Calculations on a C atom (in a molecule with no bond to the surface; bonded to 2 H and 2 C; C-C 1.49 to 1.52 Å) of intact adsorbed butanal on hydroxylated α-cristobalite SiO2(101) (single silanols, 4.9 OH/nm²) (adsorbate coverage of 0.61 per nm²) with HSE06 ΔSCF on r2SCAN+rVV10 geometries (remark: its lab check passed, but had no case like this; at best metastable, as a reacted form is lower) yield a C 1s BE (vs. E_vac of the adsorbate-free surface, one-point calibration to experiment) of 291.29 eV.